Calculated properties

amorphous Al2O3 on amorphous Si3N4, model's 2 Al atoms bonded to six O in the amorphous Al2O3 in a stack; PBEsol on HSE06 geometries (remark: atoms' shifts narrowly missed their lab check; one small model of the interface; the frozen core made Al's shifts 12% off in test molecules); mean initial-state Al 2p binding-energy shift (relative to the mean line inside the amorphous Al2O3): 0.34 eV; lowest initial-state Al 2p binding-energy shift (relative to the mean line inside the amorphous Al2O3): 0.11 eV; highest initial-state Al 2p binding-energy shift (relative to the mean line inside the amorphous Al2O3): 0.57 eV
Al2O3/4H-SiC(0001), model's 6 Al atoms bonded to three O and one C in the amorphous Al2O3 in a stack; PBEsol on HSE06 geometries (remark: atoms' shifts narrowly missed their lab check; one small model of the interface; the frozen core made Al's shifts 12% off in test molecules); mean initial-state Al 2p binding-energy shift (relative to the mean line inside the amorphous Al2O3): 0.18 eV; lowest initial-state Al 2p binding-energy shift (relative to the mean line inside the amorphous Al2O3): -0.25 eV; highest initial-state Al 2p binding-energy shift (relative to the mean line inside the amorphous Al2O3): 0.61 eV
orthorhombic HfO2(100) on amorphous Al2O3, model's 6 Al atoms bonded to six O in the amorphous Al2O3 in a stack; PBEsol on HSE06 geometries (remark: atoms' shifts narrowly missed their lab check; one small model of the interface; the frozen core made Al's shifts 12% off in test molecules); mean initial-state Al 2p binding-energy shift (relative to the mean line inside the amorphous Al2O3): 0.24 eV; lowest initial-state Al 2p binding-energy shift (relative to the mean line inside the amorphous Al2O3): -0.36 eV; highest initial-state Al 2p binding-energy shift (relative to the mean line inside the amorphous Al2O3): 0.63 eV